We ran r2SCAN+rVV10 on LuNaRb2I6 (Fm-3m) and found that its highest NQR line (I) is 76.2 MHz.
When MnAg4Cl6F (F-43m) is calculated with r2SCAN+U+rVV10, the highest NQR line (Cl) is 14.3 MHz and the field gradient Vzz (F) is 0.00 ×10²¹ V/m².
When TiRhBa2O6 (Fm-3m) is calculated with r²SCAN, the highest NQR line (O) is 1.74 MHz.
We ran r²SCAN on AlCu2AgSe4 (I-42m) and found that its highest NQR line (Al) is 0.529 MHz, its field gradient Vzz (Se) is -2.88 ×10²¹ V/m² and its field gradient's asymmetry (Se) is 0.94.
When CeLiFr2Cl6 (Fm-3m) is calculated with r2SCAN+U, the highest NQR line (Cl) is 3.22 MHz.
When SnUK2O6 (Fm-3m) is calculated with r²SCAN, the highest NQR line (O) is 1.25 MHz.
When Cs2CaMnCl6 (Fm-3m) is calculated with r2SCAN+U+rVV10, the highest NQR line (Cl) is 6.56 MHz.
When silver sulfate (Ag2SO4) (Fd-3m) is calculated with r²SCAN, the highest NQR line (O) is 2.80 MHz.
When CaBi4Cu3O12 (Im-3) is calculated with r2SCAN+U, the highest NQR line (O) is 1.66 MHz.
We ran r²SCAN on BiDyBa2O6 (Fm-3m) and found that its highest NQR line (O) is 1.37 MHz.
When SrZn3Ti4O12 (Im-3) is calculated with r²SCAN, the highest NQR line (O) is 0.439 MHz.
We ran r²SCAN on ScPdBa2O6 (Fm-3m) and found that its highest NQR line (O) is 2.11 MHz.
We ran r2SCAN+rVV10 on Rb2LiGdCl6 (Fm-3m) and found that its highest NQR line (Cl) is 3.03 MHz.
When InRh4Mg2Ge (P4/mmm) is calculated with r²SCAN, the highest NQR line (Ge) is 0.045 MHz.
When Li2KSbCl6 (R-3) is calculated with r2SCAN+rVV10, the highest NQR line (Cl) is 8.74 MHz.
When Ni4Cu3BiO12 (Im-3) is calculated with r2SCAN+U, the highest NQR line (O) is 2.43 MHz.